SrPdSb, (11-20) surface slab, thickness t ≈ 9 Å (ordered-cell indices), As substitution at the outermost Sb sites by PBEsol+DMFT → calculated band-gap energy 0.0 eV
ordered GaAs0.125Sb0.875 (space group No. 38), neutral interstitial As, cell size N_atoms = 32 by r²SCAN → M_tot per cell 1 μB, maximum site-projected spin moment 0.317 μB
MgSn3O4, 2D form by LAK → ionization potential 5.2 eV
Y2Sc3AlN6 (space group No. 5) by HISS → calculated maximum bandgap in the neighbourhood of the Fermi energy 1.938 eV, calculated HOMO-LUMO gap 1.938 eV
CrSiTe3 (space group R-3), sheet, 2 layers by rev-vdW-DF2 → ionization potential 5.2 eV
orthorhombic PtSi (space group Pnma), W substituting for Pt, 1 in 16 by r²SCAN+SOC → electronic density of states near the Fermi level (within about 0.4 eV) 0.240 states/eV per atom
SrNb2O6 (strontium metaniobate) (space group No. 14), Se atom occupying an O lattice site (site 5 of 6), 1/24 substitution by r²SCAN → energy of substitution 4.9 eV
BaCa2Au2 (space group No. 139) by r²SCAN+SOC (remark: doubtful: it includes the strain energy of another functional's geometry) → heat of formation -0.7 eV per atom
W2Mo2SeTe7 (space group No. 8) by rev-vdW-DF2 → calculated band-gap energy 0.7 eV
Y4FeGa12 (space group No. 229), neutral Y vacancy defect, cell size N_atoms = 34 by GGA-PBEsol (remark: doubtful) → electronic density of states near the Fermi level (within about 0.4 eV) 0.435 states/eV per atom, M_tot per cell 2.703 μB
Ga2Te5 (digallium pentatelluride) (space group No. 36) by r²SCAN+D3(BJ) (remark: doubtful) → hole effective mass m_h* harmonically averaged over directions 0.497 m0
Mg6Bi2N (space group No. 225) by GGA-PBEsol → calculated band-gap energy 0.0 eV
SrPtZn(11-20) surface (space group No. 194), 8.7 Å slab by PET-OMat-S (machine-learned potential) → E_surf 0.7 J m-2
Zr2Ti2CrN5 (space group I4/mmm), (110) surface, 8.7 Å film by BLYP → electronic density of states near the Fermi level (within about 0.2 eV) 0.386 states/eV per atom, spin polarization near the Fermi level -7.53 %, maximum site-projected spin moment 3.442 μB
tetragonal zircon bismuth vanadate, In atom occupying a Bi lattice site, 1/8 substitution by evGW0@PBEsol → calculated maximum bandgap in the neighbourhood of the Fermi energy 4.402 eV, calculated HOMO-LUMO gap 4.402 eV
Ca2CuZn4Si3 (space group No. 21), Sn atom occupying a Si lattice site (4-fold site), 1/9 substitution by r²SCAN → cell parameter a 5.757 Å, cell length b 5.776 Å, unit-cell edge length c 10.71 Å, mean distance between the dopant and its 4 nearest neighbours 2.636 Å, volume change per atom 2.061 %
Zr2AlN (space group R-3m) by LDA → electronic density of states near the Fermi level (within about 0.2 eV) 0.380 states/eV per atom, ⟨v_F⟩ 4.378 10⁵ m/s
InGa4Al3N8 (space group No. 6), O atom occupying a N lattice site (site 3 of 8), 1/16 substitution by MS-PBEl (remark: doubtful: it includes the strain energy of another functional's geometry) → energy of substitution -0.9 eV
La2Ir3Hg (space group No. 166) by optB88-vdW → electronic density of states near the Fermi level (within about 0.4 eV) 0.720 states/eV per atom
Ti2Rh (space group No. 139), Ga atom occupying a Rh lattice site, 1/9 substitution by LDA → energy of substitution 1.2 eV
Zr6PdIn (space group I4/mmm), (100) surface, 8.8 Å film by HSE → electronic density of states near the Fermi level (within about 0.2 eV) 0.782 states/eV per atom
W3S7O2 (space group No. 65) by PET-MAD-S 1.6 (machine-learned potential) → average volume per atom 24 Å³/atom
HfTa2Nb2, (0001) surface slab, thickness t ≈ 10 Å (ordered-cell indices), V substitution at the outermost Ta sites by GGA-PBEsol → calculated band-gap energy 0.0 eV
LaFeCN (space group No. 129) by HSE → electronic density of states near the Fermi level (within about 0.4 eV) 0.255 states/eV per atom
scheelite-type calcium molybdate, Ga atom occupying a Ca lattice site, 1/4 substitution by v2-sregTM → M_tot per cell 1.001 μB, maximum site-projected spin moment 0.375 μB
SrLa4Ag5, (110) surface slab, ~8 Å thick by GGA-PBEsol → cell parameter a 5.344 Å, cell length b 18.82 Å, avg. NN distance r_NN 3.144 Å, thickness d from the bottommost to the topmost atom 5.553 Å
Ni2AuSn4 (space group R-3m), (10-11) surface, 10.9 Å film by HSE (remark: doubtful: it includes the strain energy of another functional's geometry) → E_surf 0.8 J m-2
ordered Ga0.5Al0.5N (space group No. 160) by GGA-PBEsol → calculated maximum bandgap in the neighbourhood of the Fermi energy 2.510 eV, calculated HOMO-LUMO gap 2.510 eV
Fe11Co (space group No. 187) by AM05 → electronic density of states near the Fermi level (within about 0.4 eV) 1.343 states/eV per atom
Ag3SiTe4 (space group No. 121) by GGA-PBEsol → heat of formation 0.0 eV per atom
Na2PtI6 (space group No. 148), 2D form, thickness 1 layer by PET-OMat-S+D3(BJ) (machine-learned potential) → heat of formation -0.8 eV per atom
Hf2FePdSb2 (space group No. 122) by LDA → heat of formation -0.7 eV per atom